We ran r²SCAN on Ca2Pd [Pnma] and found that its average Bader volume per Ca atom is 16.8 Å3 and its average Bader volume per Pd atom is 47.7 Å3.
When La2Ir4InGa3 [P-4m2] is calculated with r²SCAN, the average Bader volume per La atom is 20.8 Å3, the average Bader volume per Ir atom is 24.0 Å3, the average Bader volume per In atom is 17.6 Å3 and the average Bader volume per Ga atom is 13.7 Å3.
When Ca4Ga2N [I41/amd] is calculated with r²SCAN, the average Bader volume per Ca atom is 15.1 Å3, the average Bader volume per Ga atom is 40.4 Å3 and the average Bader volume per N atom is 19.5 Å3.
When Ba2Zn4InSi3 [P-4m2] is calculated with r²SCAN, the average Bader volume per Ba atom is 25.2 Å3, the average Bader volume per Zn atom is 17.2 Å3, the average Bader volume per In atom is 24.2 Å3 and the average Bader volume per Si atom is 24.2 Å3.
When C12H11ClN4O2Pd [C2/m] is calculated with r²SCAN+rVV10, the average Bader volume per Pd atom is 17.5 Å3, the average Bader volume per C atom is 9.8 Å3, the average Bader volume per O atom is 15.6 Å3, the average Bader volume per N atom is 10.9 Å3, the average Bader volume per H atom is 5.5 Å3 and the average Bader volume per Cl atom is 36.6 Å3.
We ran r²SCAN on CeMgZn2 [Fm-3m] and found that its average Bader volume per Ce atom is 22.6 Å3, its average Bader volume per Mg atom is 7.5 Å3 and its average Bader volume per Zn atom is 27.1 Å3.
We ran r²SCAN+rVV10 on NbOBr3 [P-421m] and found that its average Bader volume per Nb atom is 11.3 Å3, its average Bader volume per O atom is 14.7 Å3 and its average Bader volume per Br atom is 34.7 Å3.
We ran r²SCAN on La6RuIr2 [P21/c] and found that its average Bader volume per La atom is 29.6 Å3, its average Bader volume per Ru atom is 29.1 Å3 and its average Bader volume per Ir atom is 35.5 Å3.
We ran r²SCAN on Sr2Ru2Ge2N [C2/m] and found that its average Bader volume per Sr atom is 18.7 Å3, its average Bader volume per Ru atom is 20.4 Å3, its average Bader volume per Ge atom is 24.7 Å3 and its average Bader volume per N atom is 13.4 Å3.
When Y2Te4SO14 [P-1] is calculated with r²SCAN, the average Bader volume per Y atom is 12.2 Å3, the average Bader volume per Te atom is 18.4 Å3, the average Bader volume per S atom is 3.5 Å3 and the average Bader volume per O atom is 14.4 Å3.
When La3RhGa3Si2 [P-62m] is calculated with r²SCAN, the average Bader volume per La atom is 22.1 Å3, the average Bader volume per Rh atom is 22.1 Å3, the average Bader volume per Ga atom is 19.1 Å3 and the average Bader volume per Si atom is 25.8 Å3.
When MnAlCr2Se6 [R3] is calculated with r²SCAN, the average Bader volume per Mn atom is 11.3 Å3, the average Bader volume per Al atom is 5.7 Å3, the average Bader volume per Cr atom is 11.0 Å3 and the average Bader volume per Se atom is 27.7 Å3.